Computed values

* amorphous oxide of Ga and Zn in the atomic ratio 1:5, Zn atom (bonded to 4 O; 2.99 Å from the defect) at an O vacancy (charge +2; the missing O was bonded to 1 Ga and 2 Zn; nearest metals Zn at 2.0 Å, Zn at 2.7 Å, Ga at 2.7 Å, Zn at 2.8 Å and Zn at 3.0 Å): r2SCAN (remark: not checked against measurements; a learned potential made the glass; includes a lasting rearrangement of the glass; without the cell's charged background, about 0.2 eV higher per unit of positive charge; with the core hole its sign may differ) Zn 1s binding energy shift in the initial-state approximation, relative to the Zn mean in the pristine film 0.23 eV, initial-state zinc 1s core-electron binding energy minus that of the same atom without the defect 0.16 eV
* amorphous InGaZnO4 of low density (5.24 g/cm³), Zn atom (bonded to 4 O; 3.14 Å from the defect) at an O vacancy with one H 2.5 Å away (charge -1; as H on metal; the missing O was bonded to 2 In and 2 Zn; the metals nearest to the vacant site are In at 1.7 Å, Zn at 1.8 Å, In at 2.1 Å, Zn at 2.3 Å and Ga at 3.4 Å): r2SCAN (remark: not checked against measurements; a learned potential made the glass; it may ionize in a larger cell; metals trap two of the electrons, and in HSE06 such forms are almost never as stable as charge +1; without the cell's charged background, about 0.2 eV higher per unit of positive charge; with the core hole its sign may differ) Zn 1s binding energy shift in the initial-state approximation, relative to the Zn mean in the pristine film -0.27 eV, initial-state zinc 1s core-electron binding energy minus that of the same atom without the defect -0.20 eV
* amorphous oxide of In and Zn in the atomic ratio 1:3, Zn atom (bonded to 4 O; 3.73 Å from the defect) at an O vacancy (charge +2; the missing O was bonded to 1 In and 3 Zn; nearest metals Zn at 2.1 Å, Zn at 2.1 Å, In at 2.5 Å, Zn at 2.8 Å and In at 3.3 Å): r2SCAN (remark: not checked against measurements; a learned potential made the glass; without the cell's charged background, about 0.2 eV higher per unit of positive charge; with the core hole its sign may differ) Zn 1s binding energy shift in the initial-state approximation, relative to the Zn mean in the pristine film 0.34 eV, initial-state zinc 1s core-electron binding energy minus that of the same atom without the defect -0.03 eV
* amorphous In-Ga-Zn oxide (In:Ga:Zn = 1:1:2), Zn atom (bonded to 4 O; 2.67 Å from the defect) at interstitial H (charge -1; as H on metal; nearest metals Zn at 1.8 Å, Zn at 1.8 Å, Zn at 2.5 Å, Zn at 2.7 Å and In at 3.0 Å): r2SCAN (remark: not checked against measurements; a learned potential made the glass; usually not the lowest form at this charge; without the cell's charged background, about 0.2 eV higher per unit of positive charge; with the core hole its sign may differ) Zn 1s binding energy shift in the initial-state approximation, relative to the Zn mean in the pristine film 0.30 eV, initial-state zinc 1s core-electron binding energy minus that of the same atom without the defect -0.11 eV
* amorphous In-Ga-Zn-O (In:Ga:Zn = 1:4:1), Zn atom (bonded to 5 O; to 4 O without the defect; 3.07 Å from the defect) at interstitial H (charge -1; as a hydroxyl; nearest metals Ga at 2.4 Å, Ga at 2.6 Å, Zn at 2.7 Å, Ga at 2.8 Å and In at 3.0 Å): r2SCAN (remark: not checked against measurements; a learned potential made the glass; it may ionize in a larger cell; metals trap two of the electrons, and in HSE06 such forms are almost never as stable as charge +1; without the cell's charged background, about 0.2 eV higher per unit of positive charge; with the core hole its sign may differ) Zn 1s binding energy shift in the initial-state approximation, relative to the Zn mean in the pristine film 0.10 eV, initial-state zinc 1s core-electron binding energy minus that of the same atom without the defect -0.18 eV
* amorphous Ga-Zn oxide (Ga:Zn = 1:2), Zn atom (bonded to 4 O; 2.89 Å from the defect) at interstitial H (charge +1; as a hydroxyl; nearest metals Zn at 2.5 Å, Ga at 2.5 Å, Zn at 2.6 Å, Zn at 2.9 Å and Zn at 3.1 Å): r2SCAN (remark: not checked against measurements; a learned potential made the glass; without the cell's charged background, about 0.2 eV higher per unit of positive charge; with the core hole its sign may differ) Zn 1s binding energy shift in the initial-state approximation, relative to the Zn mean in the pristine film -0.49 eV, initial-state zinc 1s core-electron binding energy minus that of the same atom without the defect 0.03 eV
* amorphous In-Ga-Zn-O (In:Ga:Zn = 1:3:6), Zn atom (bonded to 4 O; 3.53 Å from the defect) at an O vacancy (charge 0; the missing O was bonded to 1 Ga and 3 Zn; nearest metals Ga at 1.6 Å, Zn at 1.7 Å, Zn at 1.8 Å, Zn at 2.7 Å and Zn at 3.0 Å): r2SCAN (remark: not checked against measurements; a learned potential made the glass; with the core hole its sign may differ) Zn 1s binding energy shift in the initial-state approximation, relative to the Zn mean in the pristine film 0.08 eV, initial-state zinc 1s core-electron binding energy minus that of the same atom without the defect 0.02 eV
* amorphous In-Zn oxide (In:Zn = 5:1), Zn atom (bonded to 5 O; 3.79 Å from the defect) at an O vacancy (charge +2; the missing O was bonded to 4 In; nearest metals In at 2.3 Å, In at 2.7 Å, In at 2.7 Å, In at 2.9 Å and In at 3.5 Å): r2SCAN (remark: not checked against measurements; a learned potential made the glass; includes a lasting rearrangement of the glass; without the cell's charged background, about 0.2 eV higher per unit of positive charge; with the core hole its sign may differ) Zn 1s binding energy shift in the initial-state approximation, relative to the Zn mean in the pristine film 0.08 eV, initial-state zinc 1s core-electron binding energy minus that of the same atom without the defect -0.16 eV
* amorphous oxide of In and Zn in the atomic ratio 1:5, Zn atom (bonded to 4 O; 3.92 Å from the defect) at interstitial H (charge -1; as H on metal; nearest metals Zn at 1.7 Å, Zn at 1.8 Å, Zn at 2.2 Å, Zn at 2.7 Å and Zn at 2.7 Å): r2SCAN (remark: not checked against measurements; a learned potential made the glass; usually not the lowest form at this charge; without the cell's charged background, about 0.2 eV higher per unit of positive charge; with the core hole its sign may differ) Zn 1s binding energy shift in the initial-state approximation, relative to the Zn mean in the pristine film 0.31 eV, initial-state zinc 1s core-electron binding energy minus that of the same atom without the defect -0.18 eV
* amorphous In-Ga-Zn-O (In:Ga:Zn = 2:1:3), Zn atom (bonded to 4 O; 3.98 Å from the defect) at an O vacancy holding two H (charge +2; as one H on metal and a hydroxyl; the missing O was bonded to 3 In and 1 Zn; nearest metals In at 2.1 Å, In at 2.1 Å, Zn at 2.5 Å, In at 2.6 Å and Zn at 3.2 Å): r2SCAN (remark: not checked against measurements; a learned potential made the glass; without the cell's charged background, about 0.2 eV higher per unit of positive charge; with the core hole its sign may differ) Zn 1s binding energy shift in the initial-state approximation, relative to the Zn mean in the pristine film 0.17 eV, initial-state zinc 1s core-electron binding energy minus that of the same atom without the defect 0.02 eV
* amorphous oxide of Ga and Zn in the atomic ratio 2:1, Zn atom (neighbours O at 1.87, 1.89 and 1.91 Å; nearest metal Ga at 2.91 Å; 3.47 Å from the defect) at an O vacancy (charge +2; the missing O was bonded to 3 Ga; nearest metals Ga at 1.9 Å, Ga at 1.9 Å, Ga at 2.1 Å, Ga at 3.2 Å and Zn at 3.5 Å): r2SCAN (remark: not checked against measurements; a learned potential made the glass; includes a lasting rearrangement of the glass; without the cell's charged background, about 0.2 eV higher per unit of positive charge; with the core hole its sign may differ) Zn 1s binding energy shift in the initial-state approximation, relative to the Zn mean in the pristine film 0.70 eV, initial-state zinc 1s core-electron binding energy minus that of the same atom without the defect 0.94 eV
* amorphous oxide of Ga and Zn in the atomic ratio 1:1, Zn atom (bonded to 4 O; 3.26 Å from the defect) at an O vacancy with one H 2.4 Å away (charge -1; as H on metal; the missing O was bonded to 1 Ga and 2 Zn; the metals nearest to the vacant site are Ga at 1.4 Å, Zn at 1.6 Å, Zn at 1.7 Å, Ga at 3.3 Å and Ga at 3.4 Å): r2SCAN (remark: not checked against measurements; a learned potential made the glass; metals trap two of the electrons; without the cell's charged background, about 0.2 eV higher per unit of positive charge; with the core hole its sign may differ) Zn 1s binding energy shift in the initial-state approximation, relative to the Zn mean in the pristine film 0.05 eV, initial-state zinc 1s core-electron binding energy minus that of the same atom without the defect 0.01 eV
* amorphous oxide of In and Zn in the atomic ratio 1:2, Zn atom (bonded to 4 O; 3.54 Å from the defect) at an O vacancy holding two H (charge 0; as two H on metals; the missing O was bonded to 1 In and 3 Zn; nearest metals Zn at 1.9 Å, Zn at 2.0 Å, In at 2.1 Å, Zn at 2.7 Å and Zn at 2.9 Å): r2SCAN (remark: not checked against measurements; a learned potential made the glass; with the core hole its sign may differ) Zn 1s binding energy shift in the initial-state approximation, relative to the Zn mean in the pristine film 0.56 eV, initial-state zinc 1s core-electron binding energy minus that of the same atom without the defect 0.01 eV
* amorphous In-Ga-Zn-O (In:Ga:Zn = 5:1:6), Zn atom (neighbours O at 1.91, 1.96, 1.98, 2.10 and 2.27 Å; nearest metal Zn at 2.83 Å; 2.67 Å from the defect) at interstitial H (charge +1; as a hydroxyl; nearest metals In at 2.6 Å, In at 2.6 Å, Zn at 2.7 Å, Zn at 2.7 Å and In at 3.0 Å): r2SCAN (remark: not checked against measurements; a learned potential made the glass; without the cell's charged background, about 0.2 eV higher per unit of positive charge; with the core hole its sign may differ) Zn 1s binding energy shift in the initial-state approximation, relative to the Zn mean in the pristine film -0.54 eV, initial-state zinc 1s core-electron binding energy minus that of the same atom without the defect -0.50 eV
* amorphous In-Ga-Zn oxide (In:Ga:Zn = 4:2:3), Zn atom (bonded to 5 O; 3.48 Å from the defect) at an O vacancy (charge 0; the missing O was bonded to 1 In, 1 Ga and 1 Zn; nearest metals Ga at 1.7 Å, Zn at 1.9 Å, In at 2.4 Å, Zn at 3.0 Å and Zn at 3.5 Å): r2SCAN (remark: not checked against measurements; a learned potential made the glass; with the core hole its sign may differ) Zn 1s binding energy shift in the initial-state approximation, relative to the Zn mean in the pristine film -0.03 eV, initial-state zinc 1s core-electron binding energy minus that of the same atom without the defect -0.04 eV
* amorphous oxide of In and Zn in the atomic ratio 1:1, Zn atom (bonded to 4 O; 3.57 Å from the defect) at an O vacancy with one H 3.6 Å away (charge -1; as H on metal; the missing O was bonded to 1 In and 3 Zn; the metals nearest to the vacant site are In at 2.0 Å, Zn at 2.1 Å, In at 2.4 Å, In at 2.6 Å and Zn at 3.1 Å): r2SCAN (remark: not checked against measurements; a learned potential made the glass; it may ionize in a larger cell; metals trap two of the electrons, and in HSE06 such forms are almost never as stable as charge +1; without the cell's charged background, about 0.2 eV higher per unit of positive charge; with the core hole its sign may differ) Zn 1s binding energy shift in the initial-state approximation, relative to the Zn mean in the pristine film -0.06 eV, initial-state zinc 1s core-electron binding energy minus that of the same atom without the defect 0.08 eV
* amorphous In-Ga-Zn oxide (In:Ga:Zn = 1:1:4), Zn atom (with a share of the trapped electrons; neighbours O at 1.93, 2.07 and 2.08 Å; nearest metal Zn at 2.59 Å; 1.62 Å from the defect) at an O vacancy (charge 0; the missing O was bonded to 4 Zn; nearest metals Zn at 1.6 Å, Zn at 1.7 Å, Zn at 1.8 Å, Zn at 1.8 Å and Ga at 3.5 Å): r2SCAN (remark: not checked against measurements; a learned potential made the glass; with the core hole its sign may differ) Zn 1s binding energy shift in the initial-state approximation, relative to the Zn mean in the pristine film 1.26 eV, initial-state zinc 1s core-electron binding energy minus that of the same atom without the defect 1.17 eV
* amorphous In-Zn oxide (In:Zn = 2:1), Zn atom (bonded to 4 O; 2.46 Å from the defect) at interstitial H (charge -1; as a hydroxyl; nearest metals Zn at 2.5 Å, In at 2.5 Å, Zn at 2.5 Å, In at 2.9 Å and Zn at 3.1 Å): r2SCAN (remark: not checked against measurements; a learned potential made the glass; it may ionize in a larger cell; metals trap two of the electrons, and in HSE06 such forms are almost never as stable as charge +1; without the cell's charged background, about 0.2 eV higher per unit of positive charge; with the core hole its sign may differ) Zn 1s binding energy shift in the initial-state approximation, relative to the Zn mean in the pristine film -0.38 eV, initial-state zinc 1s core-electron binding energy minus that of the same atom without the defect 0.17 eV
* amorphous In-Ga-Zn oxide (In:Ga:Zn = 1:3:2), Zn atom (bonded to 5 O; 3.30 Å from the defect) at an O vacancy holding one H (charge -1; as H on metal; the missing O was bonded to 2 Ga and 1 Zn; nearest metals Ga at 1.6 Å, Zn at 1.7 Å, Ga at 1.9 Å, Ga at 2.9 Å and Zn at 3.4 Å): r2SCAN (remark: not checked against measurements; a learned potential made the glass; it may ionize in a larger cell; metals trap two of the electrons, and in HSE06 such forms are almost never as stable as charge +1; without the cell's charged background, about 0.2 eV higher per unit of positive charge; with the core hole its sign may differ) Zn 1s binding energy shift in the initial-state approximation, relative to the Zn mean in the pristine film -0.15 eV, initial-state zinc 1s core-electron binding energy minus that of the same atom without the defect 0.06 eV